Simulation summary

| Formula | Space group | Functional | Remark | Result | measured |
|---|---|---|---|---|---|
| Cs2CaSnBr6 | Fm-3m | G0W0 from r²SCAN (with r²SCAN's spin-orbit coupling added) | - | theoretical direct QP gap (G₀W₀+SOC) 5.05 eV; lowest direct bandgap relative to the fundamental bandgap (one-shot GW with spin-orbit interaction) 0.00 eV | - |
| RbLiMnO2 | P3m1 | DFT-r2SCAN | - | volumetric mass density 4.23 g/cm^3; cohesive energy 3.96 eV/atom | - |
| ZrNb2B6 | P6/mmm | DFT-PBE | - | theoretical bandgap energy 0.00 eV | - |
| Mn2CoAs | I41/amd | DFT-r2SCAN | - | ΔHf -0.28 eV/atom | - |
| LiMn2SnS6 | P-31m | DFT-r2SCAN | - | maximum local magnetic moment 3.48 μ_B; saturation magnetization 0.41 T; unsigned degree of spin polarisation at EF 100 %; energy of the lowest non-ferromagnetic order relative to the ferromagnetic state 13.3 meV per magnetic atom | - |
| rhombohedral Cr2Se3 | R-3 | DFT-PBE | - | magnetic moment per atom 0.00 Bohr magnetons per atom | - |
| CdReF6 | P4/m | DFT-r2SCAN | - | ΔHf -2.29 eV/atom | - |
| Ba2ZnF6 | Fm-3m | DFT-HSE06 | - | magnetic moment per atom 0.00 Bohr magnetons per atom | - |
| Co3H | P6322 | DFT-r2SCAN | - | maximum local magnetic moment 1.72 μ_B; saturation magnetization 1.74 T; unsigned degree of spin polarisation at EF 65 %; energy of the lowest non-ferromagnetic order relative to the ferromagnetic state 139.1 meV per magnetic atom | - |
| Cs2CaScBr6 | P-6m2 | DFT-HSE06 | - | theoretical lowest direct bandgap 1.51 eV | - |
| scheelite-type AgIO4 | - | DFT-r2SCAN | - | ΔHf -0.12 eV/atom | - |
| IrCuB | Fdd2 | DFT-PBE | - | volumetric mass density 12.38 g/cm^3; cohesive energy 5.89 eV/atom; N(EF) 0.18 per eV per atom | - |
| Ni3ZnGa2 | P-3m1 | DFT-r2SCAN | - | magnetic moment per atom 0.00 Bohr magnetons per atom | - |
| SrPtSbF | P4/nmm | DFT-r2SCAN | - | volumetric mass density 8.34 g/cm^3; ΔE vs. competing phases 106 meV per atom; cohesive energy 4.74 eV/atom; N(EF) 0.39 per eV per atom | - |
| Rb3LuBr6 | R-3c | r²SCAN+rVV10 | - | ΔHf -2.06 eV/atom | - |
| Na2ZnSnS4 | I-42m | DFT-r2SCAN | - | magnetic moment per atom 0.00 Bohr magnetons per atom | - |
| Rb2MnCrF6 | P4/mmm | r²SCAN+U | - | volumetric mass density 4.29 g/cm^3; ΔE vs. competing phases 36 meV per atom | - |
| BaInHO2 | P4/mmm | DFT-r2SCAN | - | theoretical bandgap energy 1.29 eV | - |
| GdCoIr2B2 | Cmmm | DFT-r2SCAN | - | shear modulus μ 142.7 GPa; Young's modulus 357 GPa | - |
| Al2P | P-4m2 | a learned potential, on a structure that the potential relaxed and DFT didn't | - | equilibrium volume V0 from ML force field relaxation only (no DFT relaxation) 18.92 A^3/atom; MLIP formation energy (MLIP-relaxed structure, no DFT relaxation) -0.330 eV/atom; MLIP energy above competing phases (MLIP-relaxed structure, no DFT relaxation) 179 meV per atom | - |
| K2Sn(NH2)6 | R-3 | DFT-r2SCAN | - | volumetric mass density 2.11 g/cm^3; ΔE vs. competing phases -22 meV per atom; cohesive energy 3.30 eV/atom | K2Sn(NH2)6 (R-3m): density 2.15 g/cm³ (powder) |
| Rb3CrMn2As3 | Cmme | r²SCAN+rVV10 | - | magnetic moment per atom 0.00 Bohr magnetons per atom | - |
| P2TeO7 | P21 | DFT-r2SCAN | - | V/N 15.6 A^3/atom | - |
| CrTiSiO5 | P-1 | r²SCAN+U | the magnetic order is undecided | maximum local magnetic moment 2.43 μ_B; saturation magnetization 0.00 T; energy of the lowest non-ferromagnetic order relative to the ferromagnetic state -19 meV per magnetic atom | - |